Calculated properties

At the rev-vdW-DF2 level, Al(CH3)* on Al/Rh-terminated RhAl(110) shows a nearest surface Rh distance from adsorbate Al of 2.46 angstrom, a shortest aluminum-aluminum bond from adsorbate to surface of 2.91 angstrom, an internal Al-C bond length of the adsorbate of 1.95 angstrom and an internal C-H bond length of the adsorbate of 1.10 angstrom.

At the vdW-DF2 level, Al(NMe2)3 adsorbed on bare Rh(111) (adsorbed without dissociation, 1.01/nm²) shows a minimum Al-Rh distance between adsorbate Al and surface Rh of 2.61 angstrom.